HSE06//r2SCAN+rVV10 predicts that the reaction H(surface) + HF(g) → F(surface) + H2(g) on diamond(111), with one H on each top C atom, after replacing 13.7 H per nm² by F (surface area of 0.88 nm² per cell) (remark: r2SCAN+rVV10 missed its lab check on metals) has a mean reaction energy (from zero up to this coverage) of 1.21 eV and a mean reaction energy (from 9.1 per nm² up to this coverage) of 1.55 eV.

PBEsol ΔSCF on r2SCAN+rVV10 geometries predicts that an F atom (in F5Mo; bonded to Mo; F-Mo 1.85 Å) of reacted MoF6 (split into F5Mo (on Hf and O) and F (on Hf)) on fluorinated monoclinic HfO$_2$(001) with 7.6 × 10¹⁴ bridging F atoms/cm² (adsorbate coverage of 0.95 per nm²) (remark: not checked against measurements; one of several forms of this termination; the surface is metastable, as it has a lower form; other products may be lower; less sure, as electrons probably drifted into a level that the hole pulls down) has a core-level F 1s binding-energy shift (relative to F bonded to Mo in gaseous MoF6) of -2.24 eV.

PBEsol on r2SCAN geometries gives an Be atom dissolved interstitially in amorphous Ni$_{50}$Zr$_{50}$ (seeded in the largest open-volume sites and relaxed, site-averaged) (remark: not checked against measurements; a learned potential made the glass; other atoms move most in some hops) a solution energy at the easiest hop's saddle (against bulk Be) of 0.55 eV.

PBEsol on HSE06 geometries predicts that a $\mathrm{Al_{Si}}$ center in zircon (ZrSiO$_4$) (charge 0, spin 1/2, about Cs symmetry, nucleus: Al with 4 O at 1.70 to 1.82 Å, part of the defect, 1.82 Å from the atom with the most spin) (remark: a lower, rearranged state exists; the sign means little, as η is near 1) has a quadrupole coupling eQVzz/h of ²⁷Al of 11.0 MHz.

HSE06 ΔSCF on r2SCAN+rVV10 geometries gives an N atom (bonded to 2 C and Ti, and to Ga of the surface; one of 2 alike) of intact adsorbed Ti(NMe2)4 on bare GaN(10-10) (coverage 1.01 per nm²) (remark: its lab check passed, but had no case like this; partly dissociated, with a bond stretched by over 18%) a core-level N 1s binding energy (from the vacuum level of the adsorbate-free surface, calibrated to one measured line) of 403.59 eV and a core-level N 1s binding-energy shift (relative to the substrate's own line) of 1.80 eV.

harmonic transition-state theory on optB88-vdW//rev-vdW-DF2 gives CH$_3$CH$_2$CH$_2$CH* → CH$_3$CH$_2$CH$_2$C* + H* on the Si/Ti-terminated C54-TiSi$_2$(131) surface (lattice parameters a < b < c) (remark: the same calculation in rev-vdW-DF2 missed its lab check on barriers) a log10 of the forward rate constant in s⁻¹ (200 °C) of 5.5, a log10 of the forward rate constant in s⁻¹ (300 °C) of 6.9, a log10 of the forward rate constant in s⁻¹ (400 °C) of 7.8 and a log10 of the backward rate constant in s⁻¹ (300 °C, per site at unit coverages) of 8.0.

r2SCAN (VASP) gives Cu_Al at the (111) CTB in cubic Al$_3$Sc in Pm$\bar{3}$m (reflection twin) (remark: not checked against measurements) a segregation energy (on the site nearest the fault plane, negative if bound) of -0.117 eV.

r2SCAN+rVV10 gives a gain peak (mostly the symmetric N-H stretch of weakly hydrogen-bonded NH2 bonded to Si) in the infrared difference spectrum (after less before, reacting groups only, field normal to the surface, 20 cm-1 line width) of the step N-H* + RuCp2 → N-Ru(C5H5)* + CpH on β-Si$_3$N$_4$(0001) surface terminated with 6.0 NH$_2$ and 6.0 NH per nm² (in-plane cell area of 1.5 nm²) (remark: such values missed their lab check in r2SCAN+rVV10; the product may have lower forms) a harmonic wavenumber of 3455 cm-1.

DFT-HSE06 predicts that Bi on In's site in zinc-blende InP in F-43m (in its lowest form at each charge) has a relaxation volume (charge 0) of 15.2 Å³, a slope of the formation energy with tensile biaxial strain in the (001) plane (charge 0) of -61 meV/% and a slope of the formation energy with tensile strain under uniaxial stress along [110] (charge 0) of -30 meV/%.

DFT-HSE06 gives a $\mathrm{Cr_{Ge}}$ center in rutile GeO$_2$ in P4$_2$/mnm (charge +1, spin 1/2, about D2h symmetry, nucleus: Cr with 6 O at 1.84 to 1.88 Å, part of the defect and with the most spin) a net spin on the atom (in its Voronoi cell) of 1.290 electrons, a net s spin on the atom (in its PAW sphere) of 0.013 electrons, a net p spin on the atom (in its PAW sphere) of 0.020 electrons and a net d spin on the atom (in its PAW sphere) of 1.284 electrons.

r2SCAN with HSE06 band edges gives Ru on Y's site in cubic Y2O3 in Ia-3 (on the 8a site with 6 O neighbours at a mean 2.28 Å, in the growth that favours it most, with chemical potentials relative to the elements of 0 eV for Ru and -6.74 eV for Y) (remark: not checked against measurements) a formation energy with Fermi level in mid gap of 1.41 eV.

HSE06-D3(BJ)//r2SCAN+rVV10 with a CCSD(T) cluster correction gives the reaction O-SiH2(NHtBu)* + MeOH → O-SiH2(OMe)* + tBuNH2 (co-reactant's ligand exchange; following O-H* + SiH2(NHtBu)2 → O-SiH2(NHtBu)* + tBuNH2; the grafted Si is bonded to one O of the surface) on α-cristobalite SiO$_2$(101) with a single-silanol density of 4.9 nm⁻² (in-plane supercell area of 1.63 nm²) (remark: r2SCAN+rVV10 missed its lab check on barriers; a higher saddle may lie on the way; the saddle covers only part of the step) an activation barrier (from the adsorbed state) of 0.77 eV, a transition-state energy (relative to the separated reactants) of -0.05 eV and an overall barrier (largest rise from any state to a later one, desorption included) of 0.77 eV.

ωB97M-V//ωB97X-D3(BJ) predicts that the gas-phase formation of Al(CH$_3$S)(CH$_3$)$_2$ and CH$_4$ from Al(CH$_3$)$_3$ and CH$_3$SH by protonolysis (remark: this method missed its lab check on activation energies) has an activation enthalpy at 298 K (from separated reactants, singlet path) of 17.6 kJ/mol.

r2SCAN with semicore states predicts that a Ga atom (bonded to 5 O at 1.87 to 2.04 Å) in amorphous In-Ga oxide (In:Ga = 3:1) (defect-free, quenched sample 7) (remark: such values missed their lab check; a learned potential made the glass) has a quadrupole coupling C_Q of ⁷¹Ga of 23.6 MHz.

optB88-vdW//rev-vdW-DF2 gives CH$_3$OH on the (10$\bar{1}$5) surface of ruthenium precovered with 8.9 oxygen atoms per nm² (in-plane cell area 1.35 nm²) (remark: the same calculation in rev-vdW-DF2 missed its lab check on clean surfaces; the search may have missed a lower arrangement of the layer) an adsorption energy (negative if bound) of -1.17 eV and a change in adsorption energy from the clean surface (positive if weaker) of -0.13 eV.

a mean-field microkinetic model on r2SCAN+rVV10//rev-vdW-DF2 (worse than guessing on published processes) predicts that thermal ALD of Ni2Al3 on Al-terminated Ni2Al3(10-11) from NiCp(NO), then Al(C2H5)3 (doses: 10 Pa for 2 s then 100 Pa for 10 s, with 5 s purges) (remark: this model missed its lab check; growth from the precursor alone may be false; the model has no sink for the precursor's carbon, so any that stays limits growth; no growth of Ni2Al3, with solid AlN favoured; that may be false, as this functional puts deposition too far uphill) has a net Al growth per cycle (100 °C) of 0.00 atoms/nm² and a net Ni growth per cycle (100 °C) of 0.00 atoms/nm².

r2SCAN on r2SCAN+rVV10 geometries gives an N atom (bonded to N, and to Ti of the surface) of intact adsorbed N2O on bare, unpassivated (101) surface of the anatase polymorph of TiO$_2$ (adsorbate coverage of 0.86 per nm²) (remark: less sure, as electrons probably drifted into a level that the hole pulls down) a Bader charge of N (with the core hole, counting its charge) of -0.25 e and an adsorbate's gain of Bader electrons with the core hole (which overstates the charge transfer) of 0.23.

rev-vdW-DF2 with HSE06 band edges predicts that a vanadium dopant on a Sr site in cubic SrTiO$_3$ in Pm$\bar{3}$m (atoms exchanged with reservoirs of the pure elements) (remark: not checked against measurements) has a formation energy with Fermi level in mid gap of 2.00 eV and a most stable charge with Fermi level in mid gap of 3 e.

HSE06 on r2SCAN geometries gives an H atom (of a hydroxyl; nearest O at 0.970 and 2.37 Å; its O has Ga at 1.91 Å (which has 4 O), Ga at 1.94 Å (5 O)) at interstitial H (charge +1; as a hydroxyl; nearest metals Ga at 2.4 Å, Ga at 2.5 Å, Ga at 2.9 Å, Ga at 3.0 Å and Ga at 3.0 Å) in amorphous Ga-Zn oxide (Ga:Zn = 5:1) (remark: such values missed their lab check, which had only other elements; a learned potential made the glass) a quadrupole coupling C_Q of ²H of 0.282 MHz and a field-gradient asymmetry η of 0.09.

RPBE ΔSCF on r2SCAN+rVV10 geometries gives a W atom (bonded to O and 4 Cl, and to 2 Rh of the surface) of intact adsorbed WOCl4 on clean (111) surface of rhodium (adsorbate coverage of 1.01 per nm²) (remark: its lab check passed, but had no case like this; partly dissociated, with a bond stretched by over 18%; its calibration, in a metal, may not carry over; at best metastable, as a reacted form is lower; less sure for a transition metal in a compound) a core-level W 4f7/2 binding energy (from the Fermi level, calibrated to one measured line) of 32.94 eV.

DD-PBE0 on HSE06 geometries gives the $\mathrm{S_{N}}$–$\mathrm{O_{N}}$ complex in cubic BN (charge +1, spin 1/2, about Cs symmetry, nucleus: S with 4 B at 1.70 to 1.79 Å, part of the defect, 1.7 Å from the atom with the most spin) (remark: this charge is never the stable one; the isotropic part lacks core polarization) an isotropic ³³S hyperfine coupling a of -13.9 MHz and an axial ³³S hyperfine coupling b (A∥ = a + 2b) of -0.76 MHz.

harmonic transition-state theory on rev-vdW-DF2 predicts that CH$_3$C* → CH$_2$C* + H* on Al/Ru-terminated RuAl(110) (remark: this method missed its lab check on barriers) has a log10 of the forward rate constant in s⁻¹ (200 °C) of 6.9, a log10 of the forward rate constant in s⁻¹ (300 °C) of 7.9, a log10 of the forward rate constant in s⁻¹ (400 °C) of 8.5 and a log10 of the backward rate constant in s⁻¹ (300 °C, per site at unit coverages) of 8.3.

DFT-r2SCAN gives Mo on Al sites at the (211) twin boundary in θ-CuAl$_2$ (solute at the most compressed Al site of the GB, 1 atom per 0.74 nm²) (remark: not checked against measurements) a segregation energy from a substitutional site in bulk CuAl2 (negative if bound) of -0.36 eV.

harmonic transition-state theory on rev-vdW-DF2 gives the reaction SiH3N(CH3)2* → SiH2N(CH3)2* + H* on Co/Si-terminated CoSi2(110) (remark: this method missed its lab check on barriers; it probably has a faster way to split; DFT didn't follow the whole path) a log10 of the backward rate constant in s⁻¹ (300 °C, per site at unit coverages) of 4.9 and a log10 of the reaction probability per collision from the gas (300 °C) of -0.1.